MgTl2SiTe4 (space group I-42m), (100)-oriented surface, 8.3 Å film by HSE06 => mean distance to the nearest neighbour 2.786 Å, distance between the film's outermost nuclei 7.158 Å, shortest distance between two atoms 2.503 Å